Calculations on the Mo(NH2) + F⁺ + 2e⁻ channel in the electron ionization of gas-phase MoF(NH2) with ωB97M-V//ωB97X-D3(BJ) (remark: not checked against measurements; a structure keeps a stray imaginary mode) yield a thermochemical threshold energy at 0 K of 23.01 eV.
With B2GP-PLYP-D3(BJ)//ωB97X-D3(BJ), we obtain for the gas-phase dissociative ionization e⁻ + ReO2(NH2) → ReO2⁺ + NH2 + 2 e⁻ (remark: not checked against measurements; a ground state's spin is unsure) a thermochemical threshold energy at 0 K of 13.78 eV.
With PBE0-D3(BJ)//ωB97X-D3(BJ), we obtain for O-atom loss on electron ionization of gaseous Zr(O)H (products: ZrH⁺ + O + 2 e⁻) (remark: not checked against measurements) a thermochemical threshold energy at 0 K of 14.36 eV.
Calculations on the gas-phase ion-pair formation e⁻ + ZnCl(OMe) → Zn(OMe)⁺ + Cl⁻ + e⁻ with PBE0-D3(BJ)//ωB97X-D3(BJ) (remark: not checked against measurements) yield a thermochemical threshold energy at 0 K of 9.29 eV.
With ωB97M-V//ωB97X-D3(BJ), we obtain for the gas-phase dissociative ionization e⁻ + Ru(PMe3) → Ru⁺ + PMe3 + 2 e⁻ (remark: not checked against measurements; an atom's spin-orbit lowering may be too small) a thermochemical threshold energy at 0 K of 8.49 eV.
Calculations on the gas-phase dissociative ionization e⁻ + SiFCl2Br → SiFClBr + Cl⁺ + 2 e⁻ with PBE0-D3(BJ)//ωB97X-D3(BJ) (remark: not checked against measurements) yield a thermochemical threshold energy at 0 K of 17.59 eV.
With PBE0-D3(BJ)//ωB97X-D3(BJ), we obtain for the CN + H⁺ + 2e⁻ channel in the electron ionization of gas-phase HCN (parent molecule: hydrogen cyanide) a thermochemical threshold energy at 0 K of 19.06 eV.
Calculations on the electron-attachment-induced cleavage of vapor-phase SiHF3 into neutral SiHF2 and the atomic fluorine anion with ωB97M-V//ωB97X-D3(BJ) (remark: not checked against measurements) yield a thermochemical threshold energy at 0 K of 3.66 eV.